r2SCAN gives an O atom (bonded to 3 In; 3.45 Å from the defect) at an O vacancy holding one H (charge -1; as H on metal; the missing O was bonded to 1 In and 2 Zn; nearest metals Zn at 1.9 Å, In at 2.4 Å, Zn at 2.8 Å, Ga at 3.2 Å and Ga at 3.4 Å) in a-InGaZnO₄ at a low density of 5.24 g/cm³ (remark: such values missed their lab check; a learned potential made the glass; metals trap two of the electrons, and in HSE06 such forms are almost never as stable as charge +1) a ¹⁷O C_Q of 4.86 MHz and an EFG tensor asymmetry of 0.41.